DFT results

| Crystal | Space group | Case | Functional | Average volume per atom [Å3/atom] |
|---|---|---|---|---|
| chromium nitride (Cr₇N) | P-1 | - | DFT-r2SCAN | 12.4 |
| SrMg3In | Pnma | - | DFT-r2SCAN | 28.7 |
| Cu5InTe4 | P1 | - | r²SCAN+rVV10 | 23.0 |
| silver zinc platinum oxide (Ag₂ZnPtO₄) | P2/m | no spin | DFT-r2SCAN | 13.0 |